Simulation summary

GGA-PBEsol predicts that rhombohedral In3GaP3As (#160) (under biaxial strain of -2% in the (0001) plane) has a volume per atom of 24.0 Å³ per atom.
r²SCAN gives trigonal NiAl2 (#164) a volume per atom of 13.4 Å³ per atom.